## methylated amorphous SiO2 (a model of SiOCH), with 2.8 Si-CH3 and 1.4 OH per nm², (3-aminopropyl)triethoxysilane adsorbed, 1.45 nm² cell
r2SCAN+rVV10 results
remark: one patch of a glass that a learned potential made; the slab may have a lower form
shortest adsorbate–surface N–Si distance (N of the adsorbate, Si of the surface): 1.96 Å
shortest adsorbate–surface O–H distance (O of the adsorbate, H of the surface): 1.75 Å
shortest adsorbate–surface H–O distance (H of the adsorbate, O of the surface): 2.03 Å
Q_Bader(adsorbate): 0.09 e

## a-Si3N4 with 4.3 F/nm² and 4.3 NH/nm², tetrakis(dimethylamido)hafnium adsorbed, 1.16 nm² periodic slab model
r2SCAN+rVV10 results
remark: one patch of a glass that a learned potential made; the slab has a lower form
shortest adsorbate–surface N–Si distance (N of the adsorbate, Si of the surface): 1.96 Å
shortest adsorbate–surface Hf–N distance (Hf of the adsorbate, N of the surface): 2.38 Å
percentage elongation of the most stretched Hf-N bond of the adsorbate: 13 %
Q_Bader(adsorbate): 0.04 e

## Si(100) (2×1) reconstructed surface with every dimer atom capped by one H, pyridine adsorbed, 1.18 nm² periodic slab model
r2SCAN+rVV10 results
shortest adsorbate–surface N–Si distance (N of the adsorbate, Si of the surface): 3.54 Å